Formula, Space group, Theory, Remark, Result
In₆ZrCe, P4/mmm, DFT-PBEsol, -, bulk modulus 74 GPa
Be₂TeSe, I4̄2d, G0W0 with the Wannier-Mott model (from r2SCAN), with the binding by the Wannier-Mott model, theoretical optical band gap (G0W0-BSE) 3.42 eV; lowest direct exciton energy (G0W0+BSE) 3.42 eV